DFT results

1. one Rh atom on a perfect GaS monolayer without a substrate: r2SCAN+rVV10 (remark: this method missed its lab check) binding energy at the most stable site, relative to the free atom (positive = bound) 4.75 eV, lowest-energy-site energy with respect to bulk rhodium 1.04 eV